DFT results

LAK gives ordered Sn0.5Ge0.5 (space group F-43m) a near-Fermi-level density of states (DOS, window half-width ≈ 0.2 eV) of 0.011 states/eV per atom.
r2SCAN gives CsCl-type VRu (remark: doubtful) a mean Fermi velocity ⟨vF⟩ of 3.035 10⁵ m/s.
PET-OMat-S (machine-learned potential) gives CSi3 (space group Imm2) a volume of 15.1 Å^3/atom.
LDA predicts that PbGe5C2 (space group P3m1) has a near-Fermi-level density of states (DOS, window half-width ≈ 0.4 eV) of 0.199 states/eV per atom.
MACE-MPA-0 (machine-learned potential) gives AgZn2OH3 (space group P4/mmm) a stiffness matrix element C44 of 7.07 GPa.
PBE gives Lu5Co19B2C4 (space group P6/mmm) a volume of 11.5 Å^3/atom.
PBE predicts that SrMnP2 (space group P4/nmm) (remark: not the ground state) has a volume of 20.8 Å^3/atom.
LAK gives CdHgSeTe (space group R3m) (+1% (0001) biaxial strain) (remark: doubtful: the gap is so narrow that the bands may be crossed or inverted) a calculated direct band gap of 0.016 eV.